Relaxed structures from a DFT study of Si on W's site paired with one W vacancy in WSi2 (I4/mmm)

They can include metastable forms and reference structures, such as a clean host or a free molecule. Learned potentials proposed many of the starting structures, and made any amorphous part.

A periodic cell (Si201W98), relaxed in r2SCAN:
299
Lattice="0 0 15.6073 0 -16.057 0 16.057 0 0" pbc="T T T"
W 9.635 -16.052 0.001
W 6.433 -12.84 0.001
W 9.627 -12.84 0.001
W 12.809 -12.84 0.001
W 3.246 -9.577 0.001
W 6.438 -9.617 0.001
W 9.635 -9.628 0.001
W 12.829 -9.615 0.001
W 16.043 -9.574 0.001
W 0.001 -6.418 0.001
W 3.223 -6.422 0.001
W 6.433 -6.409 0.001
W 9.638 -6.417 0.001
W 12.845 -6.412 0.001
W 0.001 -3.204 0.001
W 3.223 -3.201 0.001
W 6.433 -3.214 0.001
W 9.638 -3.206 0.001
W 12.845 -3.211 0.001
W 3.246 -0.046 0.001
W 6.438 -0.006 0.001
W 12.829 -0.008 0.001
W 16.043 -0.049 0.001
Si 4.767 -14.389 1.248
Si 14.473 -14.411 1.24
Si 4.767 -11.291 1.248
Si 14.473 -11.269 1.24
Si 1.707 -14.573 1.279
Si 8.026 -14.453 1.293
Si 11.236 -14.454 1.294
Si 8.026 -11.227 1.293
Si 11.236 -11.226 1.294
Si 1.706 -11.107 1.279
Si 1.609 -8.004 1.301
Si 4.851 -8.011 1.298
Si 8.031 -8.027 1.289
Si 11.241 -8.025 1.29
Si 14.437 -8.02 1.293
Si 1.61 -4.811 1.289
Si 4.83 -4.811 1.291
Si 8.038 -4.811 1.291
Si 11.24 -4.811 1.291
Si 14.448 -4.811 1.289
Si 1.609 -1.619 1.301
Si 4.851 -1.612 1.298
Si 8.031 -1.596 1.289
Si 11.241 -1.598 1.29
Si 14.437 -1.603 1.293
Si 0.001 -16.054 2.595
Si 9.635 -16.054 2.613
Si 6.412 -16.033 2.603
Si 12.858 -16.037 2.602
Si 3.237 -12.84 2.57
Si 6.43 -12.84 2.607
Si 9.633 -12.84 2.612
Si 12.836 -12.84 2.603
Si 16.034 -12.84 2.576
Si 0.001 -9.626 2.595
Si 3.244 -9.598 2.619
Si 6.412 -9.647 2.603
Si 9.635 -9.626 2.613
Si 12.858 -9.643 2.602
Si 3.221 -6.412 2.615
Si 6.435 -6.415 2.616
Si 9.638 -6.419 2.614
Si 12.844 -6.417 2.614
Si 16.054 -6.414 2.615
Si 3.221 -3.211 2.615
Si 6.435 -3.208 2.616
Si 9.638 -3.204 2.613
Si 12.844 -3.206 2.614
Si 16.054 -3.209 2.615
Si 3.244 -0.025 2.619
W 1.609 -14.444 3.864
W 4.821 -14.448 3.905
W 8.031 -14.446 3.906
W 11.239 -14.447 3.906
W 14.453 -14.447 3.895
W 1.609 -11.236 3.864
W 4.821 -11.232 3.905
W 8.031 -11.234 3.906
W 11.239 -11.233 3.906
W 14.453 -11.233 3.895
W 1.611 -8.018 3.908
W 4.828 -8.017 3.911
W 8.031 -8.023 3.904
W 11.244 -8.024 3.904
W 14.452 -8.021 3.906
W 1.609 -4.811 3.902
W 4.824 -4.811 3.906
W 8.036 -4.811 3.906
W 11.242 -4.811 3.905
W 14.453 -4.811 3.904
W 1.611 -1.605 3.908
W 4.828 -1.607 3.911
W 8.031 -1.6 3.904
W 11.244 -1.599 3.904
W 14.452 -1.602 3.906
Si 0.004 -16.051 5.186
Si 3.213 -16.052 5.193
Si 9.637 -16.051 5.193
Si 6.427 -16.05 5.193
Si 12.849 -16.048 5.19
Si 0 -12.84 5.177
Si 3.216 -12.84 5.172
Si 6.432 -12.84 5.194
Si 9.637 -12.84 5.193
Si 12.843 -12.84 5.19
Si 0.004 -9.629 5.186
Si 3.213 -9.628 5.193
Si 6.427 -9.63 5.193
Si 9.637 -9.629 5.193
Si 12.849 -9.632 5.19
Si 0.002 -6.417 5.194
Si 3.216 -6.416 5.195
Si 6.431 -6.416 5.197
Si 9.639 -6.42 5.193
Si 12.848 -6.419 5.194
Si 0.002 -3.206 5.194
Si 3.216 -3.207 5.195
Si 6.431 -3.207 5.197
Si 9.639 -3.202 5.193
Si 12.848 -3.204 5.194
Si 1.608 -14.446 6.507
Si 4.82 -14.446 6.512
Si 8.032 -14.446 6.515
Si 11.243 -14.447 6.515
Si 14.455 -14.447 6.509
Si 1.608 -11.234 6.507
Si 4.82 -11.233 6.512
Si 8.032 -11.234 6.515
Si 11.243 -11.233 6.515
Si 14.455 -11.233 6.509
Si 1.608 -8.023 6.514
Si 4.822 -8.023 6.516
Si 8.033 -8.024 6.514
Si 11.244 -8.025 6.514
Si 14.454 -8.025 6.515
Si 1.608 -4.811 6.515
Si 4.822 -4.811 6.516
Si 8.036 -4.811 6.515
Si 11.243 -4.811 6.515
Si 14.454 -4.811 6.515
Si 1.608 -1.6 6.514
Si 4.822 -1.6 6.516
Si 8.033 -1.599 6.514
Si 11.244 -1.598 6.514
Si 14.454 -1.598 6.515
W 6.427 -16.052 7.805
W 9.638 -16.051 7.805
W 12.849 -16.05 7.805
W 0.006 -16.049 7.805
W 3.211 -16.05 7.805
W 0.007 -12.84 7.805
W 3.209 -12.84 7.804
W 6.423 -12.84 7.805
W 9.638 -12.84 7.805
W 12.854 -12.84 7.805
W 0.006 -9.631 7.805
W 3.211 -9.63 7.805
W 6.427 -9.628 7.805
W 9.638 -9.629 7.805
W 12.849 -9.63 7.805
W 0.004 -6.418 7.805
W 3.214 -6.417 7.805
W 6.428 -6.417 7.805
W 9.639 -6.418 7.805
W 12.849 -6.418 7.805
W 0.004 -3.205 7.805
W 3.214 -3.206 7.805
W 6.428 -3.206 7.805
W 9.639 -3.205 7.805
W 12.849 -3.205 7.805
Si 1.608 -14.446 9.102
Si 4.82 -14.446 9.097
Si 8.032 -14.446 9.094
Si 11.243 -14.447 9.095
Si 14.455 -14.447 9.101
Si 1.608 -11.233 9.102
Si 4.82 -11.233 9.097
Si 8.032 -11.234 9.094
Si 11.243 -11.233 9.095
Si 14.455 -11.233 9.101
Si 1.608 -8.023 9.095
Si 4.822 -8.023 9.093
Si 8.033 -8.024 9.095
Si 11.245 -8.025 9.096
Si 14.454 -8.025 9.095
Si 1.609 -4.811 9.095
Si 4.822 -4.811 9.094
Si 8.036 -4.811 9.094
Si 11.243 -4.811 9.095
Si 14.454 -4.811 9.095
Si 1.608 -1.601 9.095
Si 4.822 -1.6 9.093
Si 8.033 -1.599 9.095
Si 11.245 -1.598 9.096
Si 14.454 -1.598 9.095
Si 0.004 -16.051 10.424
Si 3.214 -16.053 10.416
Si 9.637 -16.051 10.417
Si 6.427 -16.05 10.416
Si 12.85 -16.048 10.42
Si 0.001 -12.84 10.432
Si 3.217 -12.84 10.437
Si 6.432 -12.84 10.415
Si 9.637 -12.84 10.416
Si 12.843 -12.84 10.42
Si 0.004 -9.629 10.424
Si 3.214 -9.627 10.416
Si 6.427 -9.63 10.416
Si 9.637 -9.629 10.417
Si 12.85 -9.632 10.42
Si 0.002 -6.417 10.416
Si 3.216 -6.416 10.414
Si 6.431 -6.416 10.413
Si 9.639 -6.421 10.417
Si 12.848 -6.419 10.416
Si 0.002 -3.206 10.416
Si 3.216 -3.207 10.414
Si 6.431 -3.207 10.413
Si 9.639 -3.202 10.417
Si 12.848 -3.204 10.416
W 1.61 -14.444 11.744
W 4.821 -14.448 11.704
W 8.031 -14.446 11.703
W 11.24 -14.446 11.704
W 14.454 -14.446 11.716
W 1.61 -11.235 11.744
W 4.821 -11.231 11.704
W 8.031 -11.234 11.703
W 11.24 -11.233 11.704
W 14.454 -11.234 11.716
W 1.611 -8.018 11.702
W 4.828 -8.016 11.698
W 8.032 -8.023 11.705
W 11.244 -8.024 11.706
W 14.452 -8.021 11.704
W 1.61 -4.811 11.707
W 4.824 -4.811 11.704
W 8.036 -4.811 11.703
W 11.242 -4.811 11.704
W 14.453 -4.811 11.705
W 1.611 -1.605 11.702
W 4.828 -1.607 11.698
W 8.032 -1.6 11.705
W 11.244 -1.599 11.706
W 14.452 -1.602 11.704
Si 0.002 -16.055 13.015
Si 9.635 -16.054 12.996
Si 6.413 -16.033 13.006
Si 12.858 -16.038 13.008
Si 3.237 -12.84 13.039
Si 6.43 -12.84 13.002
Si 9.634 -12.84 12.997
Si 12.837 -12.84 13.007
Si 16.037 -12.84 13.033
Si 0.001 -9.625 13.015
Si 3.245 -9.597 12.989
Si 6.413 -9.647 13.006
Si 9.635 -9.626 12.996
Si 12.858 -9.642 13.008
Si 3.221 -6.412 12.994
Si 6.435 -6.415 12.993
Si 9.639 -6.419 12.996
Si 12.844 -6.417 12.996
Si 16.054 -6.414 12.995
Si 3.221 -3.211 12.994
Si 6.435 -3.208 12.993
Si 9.639 -3.204 12.996
Si 12.844 -3.206 12.996
Si 16.054 -3.209 12.995
Si 3.245 -0.026 12.989
Si 1.709 -14.575 14.328
Si 8.026 -14.453 14.316
Si 11.236 -14.454 14.316
Si 8.026 -11.227 14.316
Si 11.236 -11.226 14.316
Si 1.709 -11.105 14.328
Si 1.609 -8.004 14.309
Si 4.851 -8.011 14.312
Si 8.031 -8.027 14.321
Si 11.241 -8.025 14.32
Si 14.437 -8.02 14.316
Si 1.61 -4.811 14.321
Si 4.83 -4.811 14.319
Si 8.038 -4.811 14.319
Si 11.24 -4.811 14.319
Si 14.448 -4.811 14.32
Si 1.609 -1.619 14.309
Si 4.851 -1.612 14.312
Si 8.031 -1.596 14.321
Si 11.241 -1.598 14.32
Si 14.437 -1.603 14.316
Si 4.767 -14.389 14.361
Si 14.473 -14.412 14.371
Si 4.767 -11.291 14.361
Si 14.473 -11.268 14.371
Si 0.85 -12.84 15.602

A periodic cell (Si201W98), relaxed in r2SCAN:
299
Lattice="0 0 15.6073 0 -16.057 0 16.057 0 0" pbc="T T T"
W 6.433 -12.838 0.005
W 9.644 -12.843 0
W 6.446 -9.622 0
W 9.646 -9.633 0.001
W 12.847 -9.633 0
W 0.004 -6.414 0.001
W 3.222 -6.432 0.002
W 6.428 -6.418 0.002
W 9.635 -6.423 0.001
W 12.845 -6.432 0.002
W 3.22 -3.214 0.01
W 6.426 -3.215 0.003
W 9.627 -3.217 0.003
W 12.829 -3.236 0.004
W 16.055 -3.225 0.009
W 3.271 -0.045 0.041
W 6.435 -0.001 0.013
W 9.649 -0.003 0.003
W 12.785 -0.041 0.003
Si 15.665 -12.83 0.204
Si 1.758 -11.444 1.068
Si 4.777 -11.284 1.245
Si 14.43 -14.638 1.264
Si 8.031 -14.46 1.295
Si 11.235 -14.456 1.297
Si 4.825 -14.41 1.291
Si 8.03 -11.23 1.293
Si 11.237 -11.23 1.291
Si 14.421 -11.119 1.334
Si 1.619 -8.031 1.294
Si 4.841 -8.024 1.295
Si 8.032 -8.026 1.289
Si 11.233 -8.019 1.29
Si 14.451 -8.01 1.295
Si 1.621 -4.818 1.296
Si 4.824 -4.816 1.291
Si 8.027 -4.819 1.291
Si 11.235 -4.825 1.293
Si 14.445 -4.821 1.297
Si 1.572 -1.587 1.278
Si 4.834 -1.609 1.301
Si 8.02 -1.604 1.288
Si 11.223 -1.639 1.3
Si 14.475 -1.601 1.261
Si 1.895 -14.453 1.382
Si 6.422 -16.052 2.614
Si 12.858 -12.867 2.602
Si 3.291 -12.822 2.622
Si 6.445 -12.842 2.616
Si 9.637 -12.846 2.615
Si 16.026 -12.834 2.648
Si 0.045 -9.643 2.589
Si 3.219 -9.641 2.594
Si 6.413 -9.649 2.603
Si 9.636 -9.632 2.613
Si 12.832 -9.613 2.626
Si 0.009 -6.423 2.615
Si 3.223 -6.426 2.615
Si 6.429 -6.423 2.616
Si 9.634 -6.423 2.615
Si 12.845 -6.422 2.616
Si 0.005 -3.226 2.616
Si 3.209 -3.205 2.611
Si 6.43 -3.216 2.618
Si 9.63 -3.22 2.618
Si 12.858 -3.208 2.61
Si 3.258 -0.061 2.633
Si 0.025 -0.04 2.583
Si 9.634 -0.01 2.617
Si 12.817 -0.035 2.622
W 1.618 -14.462 3.862
W 4.842 -14.458 3.921
W 8.043 -14.454 3.909
W 11.247 -14.451 3.903
W 14.453 -14.488 3.877
W 1.62 -11.265 3.851
W 4.838 -11.233 3.909
W 8.043 -11.238 3.906
W 11.254 -11.245 3.898
W 14.452 -11.236 3.904
W 1.613 -8.031 3.902
W 4.827 -8.029 3.906
W 8.035 -8.03 3.904
W 11.243 -8.029 3.905
W 14.458 -8.033 3.901
W 1.612 -4.824 3.908
W 4.823 -4.82 3.907
W 8.033 -4.821 3.908
W 11.242 -4.822 3.907
W 14.453 -4.826 3.909
W 1.611 -1.62 3.915
W 4.84 -1.623 3.926
W 8.035 -1.61 3.908
W 11.235 -1.619 3.914
W 14.447 -1.621 3.908
Si -0.001 -12.857 5.185
Si 12.851 -12.851 5.19
Si 3.226 -12.849 5.178
Si 6.441 -12.847 5.199
Si 9.641 -12.848 5.195
Si 0.011 -9.636 5.179
Si 3.218 -9.635 5.181
Si 6.434 -9.632 5.194
Si 9.641 -9.635 5.193
Si 12.851 -9.633 5.198
Si 0.008 -6.425 5.193
Si 3.22 -6.424 5.194
Si 6.427 -6.424 5.195
Si 9.636 -6.423 5.196
Si 12.851 -6.425 5.194
Si 0.002 -3.225 5.199
Si 3.219 -3.217 5.201
Si 6.431 -3.218 5.202
Si 9.634 -3.217 5.199
Si 12.85 -3.217 5.198
Si 0.005 -0.013 5.179
Si 3.226 -0.009 5.2
Si 6.437 -0.007 5.202
Si 9.638 -0.005 5.197
Si 12.844 -0.01 5.199
Si 1.615 -14.461 6.508
Si 4.828 -14.456 6.516
Si 8.036 -14.454 6.519
Si 11.245 -14.455 6.516
Si 14.455 -14.461 6.506
Si 1.614 -11.242 6.491
Si 4.826 -11.236 6.508
Si 8.037 -11.238 6.515
Si 11.246 -11.241 6.514
Si 14.46 -11.241 6.51
Si 1.613 -8.029 6.509
Si 4.824 -8.028 6.512
Si 8.035 -8.027 6.515
Si 11.244 -8.027 6.516
Si 14.458 -8.028 6.511
Si 1.613 -4.818 6.519
Si 4.823 -4.817 6.518
Si 8.033 -4.819 6.519
Si 11.243 -4.819 6.518
Si 14.454 -4.819 6.518
Si 1.613 -1.61 6.518
Si 4.825 -1.61 6.524
Si 8.034 -1.609 6.52
Si 11.242 -1.612 6.52
Si 14.453 -1.611 6.514
W 0.004 -12.849 7.782
W 3.221 -12.844 7.783
W 6.431 -12.842 7.806
W 9.642 -12.845 7.804
W 12.852 -12.848 7.802
W 0.004 -9.633 7.792
W 3.218 -9.631 7.791
W 6.433 -9.632 7.804
W 9.643 -9.635 7.804
W 12.853 -9.636 7.804
W 0.004 -6.422 7.803
W 3.217 -6.422 7.803
W 6.429 -6.422 7.805
W 9.639 -6.424 7.807
W 12.85 -6.424 7.805
W 0.003 -3.21 7.811
W 3.216 -3.213 7.811
W 6.428 -3.212 7.811
W 9.637 -3.214 7.809
W 12.848 -3.215 7.81
W 0.001 -0.005 7.798
W 3.216 -0.002 7.802
W 6.432 -0.001 7.81
W 9.64 -0.001 7.807
W 12.848 0 7.806
Si 1.618 -14.453 9.096
Si 4.823 -14.451 9.095
Si 8.031 -14.451 9.097
Si 11.243 -14.451 9.095
Si 14.456 -14.449 9.09
Si 1.612 -11.233 9.073
Si 4.825 -11.235 9.088
Si 8.034 -11.238 9.094
Si 11.245 -11.239 9.093
Si 14.46 -11.24 9.09
Si 1.613 -8.021 9.086
Si 4.825 -8.024 9.089
Si 8.034 -8.026 9.096
Si 11.245 -8.029 9.095
Si 14.456 -8.025 9.089
Si 1.612 -4.813 9.098
Si 4.822 -4.813 9.099
Si 8.03 -4.816 9.099
Si 11.243 -4.817 9.098
Si 14.456 -4.816 9.097
Si 1.613 -1.604 9.103
Si 4.819 -1.602 9.102
Si 8.03 -1.607 9.1
Si 11.242 -1.609 9.096
Si 14.454 -1.607 9.101
Si 3.218 -16.052 10.428
Si 0.015 -16.048 10.404
Si 0.02 -12.838 10.401
Si 3.208 -12.84 10.388
Si 6.431 -12.844 10.415
Si 9.635 -12.846 10.415
Si 12.849 -12.845 10.411
Si 0.009 -9.617 10.397
Si 3.22 -9.618 10.399
Si 6.431 -9.627 10.414
Si 9.637 -9.633 10.415
Si 12.856 -9.633 10.414
Si 0.007 -6.415 10.414
Si 3.219 -6.414 10.414
Si 6.425 -6.418 10.417
Si 9.636 -6.421 10.417
Si 12.851 -6.42 10.416
Si 0.007 -3.208 10.425
Si 3.213 -3.201 10.427
Si 6.417 -3.201 10.424
Si 9.63 -3.211 10.418
Si 12.85 -3.212 10.421
Si 6.426 0.001 10.423
Si 9.631 0 10.417
Si 12.843 -0.003 10.415
W 1.609 -11.187 11.635
W 11.235 -14.451 11.703
W 1.625 -14.439 11.665
W 4.833 -14.44 11.696
W 8.034 -14.449 11.707
W 14.437 -14.441 11.714
W 4.816 -11.237 11.711
W 8.033 -11.236 11.703
W 11.246 -11.237 11.702
W 14.475 -11.247 11.728
W 1.613 -8.01 11.696
W 4.83 -8.021 11.696
W 8.035 -8.027 11.706
W 11.245 -8.029 11.705
W 14.453 -8.023 11.699
W 1.612 -4.812 11.708
W 4.819 -4.811 11.709
W 8.03 -4.816 11.706
W 11.241 -4.818 11.706
W 14.453 -4.814 11.707
W 1.597 -1.601 11.725
W 4.814 -1.595 11.712
W 8.026 -1.601 11.712
W 11.236 -1.614 11.701
W 14.457 -1.595 11.728
Si 0.038 -16.022 12.947
Si 3.243 -12.844 12.91
Si 6.388 -16.027 13.015
Si 0.078 -12.895 12.964
Si 6.426 -12.853 13.006
Si 9.628 -12.844 12.995
Si 12.836 -12.835 12.985
Si 0.022 -9.615 12.985
Si 3.224 -9.617 12.984
Si 6.418 -9.644 13.003
Si 9.637 -9.63 12.995
Si 12.844 -9.624 12.987
Si 0.007 -6.411 12.992
Si 3.223 -6.413 12.993
Si 6.428 -6.417 12.996
Si 9.633 -6.421 12.995
Si 12.845 -6.42 12.995
Si 0.009 -3.209 13.013
Si 3.203 -3.181 13.013
Si 6.42 -3.204 13.001
Si 9.626 -3.217 12.996
Si 12.853 -3.21 13.003
Si 9.624 -0.004 12.996
Si 12.811 -0.025 12.991
Si 3.158 -15.963 13.065
Si 8.015 -14.462 14.32
Si 11.217 -14.457 14.311
Si 14.269 -14.529 14.263
Si 8.031 -11.228 14.315
Si 11.24 -11.233 14.318
Si 14.432 -11.168 14.302
Si 1.637 -11.073 14.259
Si 1.618 -8.006 14.31
Si 4.839 -8.024 14.31
Si 8.028 -8.028 14.32
Si 11.236 -8.019 14.318
Si 14.456 -8.02 14.311
Si 1.623 -4.811 14.32
Si 4.82 -4.808 14.323
Si 8.025 -4.816 14.32
Si 11.236 -4.82 14.32
Si 14.445 -4.819 14.318
Si 4.822 -1.594 14.318
Si 8.021 -1.605 14.325
Si 11.221 -1.638 14.311
Si 4.671 -14.337 14.385
Si 4.814 -11.25 14.358
Si 1.576 -1.562 14.378
Si 14.441 -1.63 14.364
W 1.749 -13.46 14.82
Si 0.229 -15.285 15.255
W 12.891 -12.848 15.599
W 3.248 -9.597 15.601
W 16.054 -9.595 15.6
